Li₂USe₂ [I4/mmm, No. 139] by DFT (PBE) → theoretical density 7.21 g/cm^3, energy above the lowest-energy combination of other phases 208 meV atom⁻¹, crystal binding energy relative to isolated atoms 3.90 eV/atom, total density of states (TDOS) at EF 0.92 per eV per atom
LaAuSb [P6₃/mmc, No. 194] by r²SCAN+rVV10 → shear modulus of elasticity 39 GPa, Young modulus 99 GPa
Cu2InGaSe4 [I-4] by HSE06 hybrid DFT → calculated band gap 1.1 eV
LiZrNiAl [F4̄3m, No. 216] by DFT (PBE) → theoretical density 5.22 g/cm^3, energy above the lowest-energy combination of other phases -12 meV atom⁻¹, crystal binding energy relative to isolated atoms 4.50 eV/atom
Li₂MnCl₄ [C2/m, No. 12] by r²SCAN+rVV10 → energy above the lowest-energy combination of other phases 27 meV atom⁻¹
BiCdS₂Cl [Pnma, No. 62] by HSE06 hybrid DFT → calculated band gap 2.8 eV
Na₂CuFe₃O₈ [P1, No. 1] by r2SCAN meta-GGA → V/N 11 A^3/atom
BaNiCuP₄ [I4̄m2, No. 119] by r2SCAN meta-GGA → V/N 18 A^3/atom